{"formula": "Ir2ZnGa", "sg": "P4/mmm", "xc": "DFT (LDA)", "remark": "doubtful: it includes the strain energy of another functional's geometry", "heat of formation [eV/atom]": -0.32}
{"formula": "InAl4AsSb4", "sg": "R3m", "case": "Sn substituting for In, 1 in 4", "xc": "hybrid DFT (HSE06)", "calculated maximum gap around the Fermi energy [eV]": 0.682, "calculated energy separation between the highest filled and lowest empty states [eV]": 0.000}